Simulation summary

Formula	Space group	System	Method	Remark	Result	experiment
rhombohedral graphite (C)	R-3m	2D form, thickness of 4 layers	rVV10	doubtful	energy of cleavage 0.49 J/m^2	-
Hg3Cd2ZnS3Te3	Cm	neutral antisite tellurium on the mercury sublattice (site 1 of 2), 36-atom supercell, elemental reference states	r²SCAN	-	formation enthalpy 1.82 eV	-
In2GaAsSb2	P3m1	(11-20) surface, 4.4 Å film	r²SCAN	-	nearest-neighbor distance averaged over all atoms 2.612 Å; slab thickness between the outermost nuclei 3.127 Å; separation of the closest pair of atoms 2.593 Å	-
NaCl-type CaTe(110) surface	-	15.6 Å slab	HSE	-	calculated smallest valence-to-conduction band gap at the same k-point 2.132 eV	-
HfTiCN	P4mm	-	PET-OMAD-S (machine-learned potential)	-	incompressibility 248 GPa	-
Ti2Hf2CN3(11-20) surface	R-3m	7.8 Å slab	r²SCAN	-	DOS near EF (about ±0.2 eV) 0.447 states/eV per atom	-
Zn3TeO6	R3	neutral Te vacancy, 40-atom cell	r²SCAN	doubtful	maximum spin magnetic moment on a single atom 0.744 μB	-
C14 Al2Zr(10-10) surface	-	4.6 Å slab	r²SCAN	-	nearest-neighbor distance averaged over all atoms 2.723 Å; slab thickness between the outermost nuclei 3.321 Å; separation of the closest pair of atoms 2.507 Å	-
Cd2SSe	P4/mmm	neutral sulfur monovacancy, 32-atom supercell, elemental reference states	PET-MAD-S 1.6 (machine-learned potential)	-	formation enthalpy 1.94 eV	-
rutile-type ZrO2	-	-	HSE	-	calculated E_gap 5.28 eV	ZrO2 (phase not stated): band gap = 5.8 eV (indirect)
ZnPt5P	P4/mmm	neutral antisite zinc on the phosphorus sublattice, 28-atom supercell, elemental reference states	PET-MAD-S 1.6 (machine-learned potential)	-	formation enthalpy 1.23 eV	-
LaPd2Sb2	P4/nmm	(100) surface, 9.3 Å film	GGA-PBEsol	doubtful	DOS near EF (about ±0.2 eV) 0.494 states/eV per atom	-
Ga2Na2Se3	C2/m	sulfur at the selenium position (site 1 of 2), substituted fraction x = 1/12	HSE06@PBE	-	calculated maximum gap around the Fermi energy 1.885 eV; calculated energy separation between the highest filled and lowest empty states 1.885 eV	-
rutile SnO2	P42/mnm	neutral oxygen monovacancy, 24 atoms/cell	PBE0@PBE	-	calculated maximum gap around the Fermi energy 2.223 eV; calculated energy separation between the highest filled and lowest empty states 2.223 eV	undoped SnO2 (P42/mnm): band gap = 3.6 eV (bulk)
YGa2	P6/mmm	(11-20) surface, 12.7 Å film	GGA-PBE	-	DOS near EF (about ±0.2 eV) 0.635 states/eV per atom	-
MoW3Te4Se4	Pm	-	optB86b-vdW	doubtful: it includes the strain energy of another functional's geometry	E_form -0.31 eV per atom	-